DFT results

Within vdW-DF-C09, monoclinic ScAgBr4 [P2/m] (remark: doubtful) is found to have an average electron effective mass of 1.42 mₑ.
rhombohedral KHV2O6 [R3] was studied in PBEsol (remark: doubtful), where its average electron effective mass equals 2.99 mₑ.
Within PBEsol, monoclinic ordered PbSe0.5Te0.5 [Cm] (remark: doubtful) is found to have an average electron effective mass of 0.15 mₑ.
hexagonal KPb2PCl2 [P-6m2] was studied in PBE, where its average electron effective mass equals 0.59 mₑ.
Within PBE, orthorhombic GaB2P3 [Cmc2_1] (remark: doubtful: the gap is so narrow that the bands may be inverted) is found to have an average electron effective mass of 0.36 mₑ.
Within AM05, triclinic H2TeO3 [P1] (under an applied pressure of 5 GPa) is found to have an average electron effective mass of 0.73 mₑ.
Within PBEsol, Y3In4N7 [C2/m] (on the lattice of Y3Sc4N7) is found to have an average electron effective mass of 0.19 mₑ.
Within LDA (VWN), a sheet of WMoS2Se2 is found to have an average electron effective mass of 0.46 mₑ.